Computed values

compound	case	functional	remark	result
thermal ALD of Rh on Rh(211) from Rh(acac)3, then Al(CH3)3	doses: 10 Pa for 2 s then 100 Pa for 10 s, with 5 s purges, acac: acetylacetonate	a mean-field microkinetic model on rev-vdW-DF2 (worse than guessing on published processes)	this model missed its lab check; every site acts as a step edge in the model; the model has no sink for the precursor's carbon, so any that stays limits growth; saturation is unsure, as dense layers rebuild the surface; no growth of Rh, with solid C favoured; that may be false, as this functional puts deposition too far uphill; not yet steady	net areal density of Rh atoms added per cycle at 400 °C 0.00 atoms/nm²
thermal ALD of RhSi on Si-terminated MnP-type RhSi(011) (axes b < a < c) from [RhCl(CO)2]2, then Si3H8	doses: 10 Pa for 2 s then 100 Pa for 10 s, with 5 s purges	a mean-field microkinetic model on r2SCAN+rVV10//rev-vdW-DF2 (worse than guessing on published processes)	this model missed its lab check; growth from the precursor alone may be false; the model has no sink for the precursor's carbon, so any that stays limits growth; some by-products' volatility is assumed; saturation is unsure, as dense layers rebuild the surface; self-limited growth; the amount may depend on the film's assumed reach	net areal density of Rh atoms added per cycle at 300 °C 25 atoms/nm²; net areal density of Si atoms added per cycle at 300 °C 33 atoms/nm²; net areal density of Rh atoms added per cycle at 400 °C 27 atoms/nm²; net areal density of Si atoms added per cycle at 400 °C 36 atoms/nm²